Computed values

## BaMg3S4 in Pm-3m
DFT-PBEsol results
formation enthalpy: -1.32 eV per atom